DFT results

compound; space group; case; method; remark; result
Mo(110) (clean surface); -; "MoCl5 adsorbed on a full inhibitor layer of 3-hexyne (bound by hexyne → C6H9* + ½ H2; 3.3 per nm²), 1.54 nm² supercell, gas pressure 10 Pa"; transition-state theory on rev-vdW-DF2//r²SCAN+rVV10; "not checked against measurements; each molecule is taken to wait as the bound ion; the adsorbed precursor is ionized, so this holds only at about one per cell; with estimated vibrations"; log10 of the equilibrium fractional coverage by the intact molecule at 400 °C, ignoring reactions -4.2
surface step Mo(CH3NCH2)(ads) → Mo(ads) + CH3NCH2(ads) on Mo3Si(110) with Si termination; -; -; optB88-vdW//rev-vdW-DF2; this method puts whole depositions too far uphill; reaction energy E_rxn, non-interacting separate adsorbates 0.45 eV
GaEt3 adsorbed on β-Si3N4(0001) with 6.0 F and 6.0 NH per nm²; -; coverage 0.67 per nm², intact; r²SCAN+rVV10; -; "adsorbate net charge from Bader analysis 0.03 e; vacuum level shift upon adsorption 0.04 eV"
elementary step TaI2(ads) + H(ads) → TaI(ads) + HI(ads) on the Si-terminated (10-12) surface of TaSi2; -; -; rev-vdW-DF2; "this method missed its lab check; the surface itself rearranges"; energy barrier measured from the isolated adsorbed reactants 1.66 eV
cubic nickel monoaluminide; Pm-3m, no. 221; C bound to the Ni vacancy, C coordinated by 1 Ni and 4 Al, vacancy formation energy included, C referenced to diamond and removed Ni to elemental Ni; PBEsol on rescaled r²SCAN geometries; not checked against measurements; solution energy E_sol excluding zero-point energy 3.77 eV
non-crystalline InGaZnO4 formed by cooling at 270 kelvin per picosecond; -; "In atom (neighbours O at 2.09, 2.12, 2.13, 2.22, 2.41 and 2.56 Å; nearest metal Zn at 3.19 Å; 3.37 Å from the defect) at an O vacancy (charge +2; the missing O was bonded to 1 In, 1 Ga and 2 Zn; nearest metals Zn at 1.6 Å, In at 2.3 Å, Zn at 2.3 Å, Ga at 2.7 Å and In at 3.4 Å)"; LAK ΔSCF on r²SCAN geometries; "not checked against measurements; a learned potential made the glass; without the cell's charged background, about 0.2 eV higher per unit of positive charge"; E_B(In 3d) − ⟨E_B(In 3d, defect-free film)⟩ 0.59 eV
monoclinic ordered Ga0.125Al0.875N; Cm, no. 8; tantalum at the aluminum position, ordered alloy, Wyckoff position 4b, coordinated by 4 N at an average distance of 1.89 Å; DD-RSH-CAM; -; "nearest-neighbor Ta-N distance (charge state -1) 1.94 Å; Ta off-site displacement, q = -1 0.32 Å; nearest-neighbor Ta-N distance (charge state -2) 1.87 Å; Ta off-site displacement, q = -2 0.42 Å"
the reaction CCHCHC* → CHCHC* + C* on Si-terminated C54-TiSi2(111); -; -; r²SCAN+rVV10//rev-vdW-DF2; "not checked against measurements; the surface itself rearranges"; reaction energy E_rxn, non-interacting separate adsorbates -0.04 eV
polar orthorhombic (Pca21) HfO2 with Al on 12.5% of the cation sites, Ge on 6.25% of the cation sites and compensating vacancies on 3.12% of the O sites; -; stress-free, one quasi-random Hf26Al4Ge2O62 cell, single domain, axis 1 the long one and 3 along the polarization as counted from fluorite; r²SCAN+rVV10; "not checked against measurements; the polar phase is strongly distorted; uncertain, as one strain is very soft"; "d33 -6.0 pm/V; d31 -6.8 pm/V; d32 -1.9 pm/V; d15 -79.0 pm/V; d24 -5.0 pm/V"
otherwise H-saturated Si(110); -; reaction SiHCl3(g) → SiHCl2* + Cl* (dissociative adsorption) at two bonded surface atoms (bare Si and bare Si), lateral cell area of 1.25 nm²; r²SCAN+rVV10; -; "Si-Si bond length of the newly formed bond in the product 2.37 Å; new Cl-Si bond length in the product 2.09 Å"
dehydrated amorphous SiO2 with strained, exposed Si sites and 1.4 free OH/nm²; -; "surface O atom (bonded to H and Si; donating an H bond to O; 1.9 Å below the adsorbate-free surface's top heavy atom) beside reacted iPrOH (split into C3H7O (on Si) and H (on O)), coverage = 0.69/nm2"; r²SCAN+rVV10; "one small patch, and a learned potential made the glass; the surface is metastable, as it has a lower form; other products may be lower"; "O–H bond length 0.97 Å; O–Si bond length 1.61 Å; d(H···O) of the donated H-bond 1.82 Å"
bare Cu(111); -; "reaction HfCp(NMe2)3 → C11H22HfN3* + H* (by C-H scission; HfCp(NMe2)3 = (cyclopentadienyl)tris(dimethylamido)hafnium) at a full inhibitor layer of butanethiol (bound by BuSH → C4H9S* + ½ H2; 6.1 per nm²), less one molecule per cell,, 1.48 nm² cell"; rev-vdW-DF2//r²SCAN+rVV10; "not checked against measurements; a surface atom is drawn up, over an unknown barrier; an unconfirmed saddle"; "TS energy relative to separated reactants 2.01 eV; activation energy E_a referenced to the adsorbed state 2.64 eV; increase in TS energy caused by the inhibitor, relative to the uninhibited surface, each at its best site 2.35 eV"
free-standing HfO2 slab (parent phase: polar orthorhombic Pca21, orientation: (111), cation layers: 4); -; polar along c, 1×2 lateral cell, O²⁻ excess on the positive face and equal deficit on the negative face, each 1 per 90 Å²; one-shot HSE06 on r²SCAN+rVV10 orbitals and geometries; "not checked against measurements; the k-mesh can miss a band edge"; "bulk-referenced electron affinity (positive polarization face) 2.16 eV; electron affinity from the bulk CBM at the negative polar surface 1.80 eV"
Si4O5N2 glass; -; one CO2 molecule, in the ring of 6 Si, 3 N and 3 O forming one cell's limiting constriction, whose centre lies 1.77 Å from the nearest atom of the undistorted network, shortest contact 2.40 Å for C···O; r²SCAN+rVV10; "not checked against measurements; a learned potential made the glass; for the intact gas, which may also react with the glass"; "overall permeation barrier along the optimal minimum-energy path (MEP) through the glass, referenced to the isolated gas species 1.28 eV; E_TS − E_min for diffusion (TS: highest point of the easiest path through the glass, min: lowest-energy site) 1.80 eV; ZPVE contribution to the permeation energy barrier 0.05 eV"
3C-SiC; F-43m; Li on C's site; r²SCAN with HSE06 band edges; "an unsure finite-size correction; such peaks were too low in GaN"; peak emission energy E_em for hole capture at charge +2 (if radiative) 0.95 eV
adsorbate-free Y2O3(111) (bixbyite); -; reaction Y* + BF3(g) → [1 B in Y's place]* + YF3(g) at a top Y atom (originally bonded to 5 O), A = 1.94 nm² per surface cell; HSE06-D3(BJ)//r²SCAN+rVV10; not checked against measurements; ΔE_rxn of the conversion 2.72 eV